Calculated properties

Q: What does GGA-PBEsol give for silicon at the aluminum position (Si_{Al}) (site 1 of 3) in intermetallic Mg₅Al₉ (R3̄m, no. 166) (1 in 36)?
A: The substitution energy is 0.15 eV.

Q: What does rev-vdW-DF2 give for Cu11Sb3 (Pm)?
A: The density of states within about 0.4 eV of the Fermi level is 0.243 states/eV per atom.

Task: estimate the HSE result for a (100)-oriented intermetallic La₂Pd₂Cu surface (Immm, no. 71) (9.1 Å film).
Answer: calculated band gap 0.00 eV

Q: What does MACE-MPA-0 (machine-learned potential) give for the neutral selenium vacancy (V_{Se}) (site 1 of 2) in Pb₄SSe₃ (P4/mmm, no. 123) (32-atom cell, from the pure elements)?
A: The defect formation energy is 2.08 eV.

Q: What does HSE give for the neutral nickel vacancy (V_{Ni}) (site 3 of 3) in nickel boride Ni₇B₃ (P6₃mc, no. 186) (40-atom cell, B-rich) (remark: doubtful: it includes the strain energy of another functional's geometry)?
A: The defect formation energy is 1.13 eV.

Task: estimate the ωB97X result for Li2YLuPt2Ge2 (P-4m2) (remark: doubtful: it includes the strain energy of another functional's geometry).
Answer: energy of mixing from LiLuPtGe and LiYPtGe in the F-43m structure 0.631 meV/atom

Task: estimate the PET-OMat-S (machine-learned potential) result for neutral antisite titanium on the molybdenum sublattice (Ti_{Mo}) (site 1 of 3) in TiMo₃C₂N₂ (P3m1, no. 156) (32-atom cell, from the pure elements).
Answer: defect formation energy -1.13 eV

Q: What does LDA (VWN) give for austenite (iron)?
A: The density of states within about 0.4 eV of the Fermi level is 1.562 states/eV per atom, the spin polarisation near the Fermi level is -30.36 % and the largest spin moment on one atom is 2.567 μB.
Experimentally, it has an ordered moment of 0.7 μB (γ, for Fe, neutron diffraction).

Task: estimate the GGA-PBEsol result for silicon at the antimony position (Si_{Sb}) (site 5 of 5) in In₂Al₆As₃Sb₅ (R3m, no. 160) (1 in 15) (remark: doubtful: it relaxed to a cell whose proportions differ from the given one's by over 8%).
Answer: calculated gap between filled and empty levels 0.000 eV

Task: estimate the GGA-PBEsol result for the (100) surface of RhNi (I41/amd) (5.4 Å film) (remark: doubtful).
Answer: net moment 0.38 μB/atom

Q: What does GAM give for the cesium magnesium thallium fluoride CsMgTlF₄ (I4mm, no. 107)?
A: The mean electron mass is 0.64 m_e.

Q: What does GGA-PBEsol give for NaGeBiTe3 (P3m1)?
A: The hole mass (harmonic mean over directions) is 0.413 m_e, the shear modulus (Hill average) is 20.69 GPa, the Young's modulus (Hill average) is 51.83 GPa, the elastic constant C11 is 71.08 GPa and the elastic constant C12 is 18.26 GPa.

Q: What does r²SCAN+rVV10 give for intermetallic Ti₃Pd₂ (P4/mmm, no. 123)?
A: The density of states within about 0.2 eV of the Fermi level is 0.983 states/eV per atom, the spin polarisation near the Fermi level is 9.98 % and the largest spin moment on one atom is 0.727 μB.

Q: What does GGA-PBEsol give for gold at the titanium position (Au_{Ti}) in anti-CdI2-type dititanium oxide (P3̄m1, no. 164) (5.56% Au)?
A: The density of states within about 0.4 eV of the Fermi level is 0.501 states/eV per atom.

Task: estimate the HSE result for the hafnium zirconium chromium nitride Hf₂ZrCrN₄ (Pmmm, no. 47).
Answer: volume 11.2 Å³/atom

Task: estimate the GGA-PBEsol result for the (001) face of tantalum vanadium nitride TaV₂N (C2/m, no. 12) (11.2 Å film).
Answer: calculated band gap 0.00 eV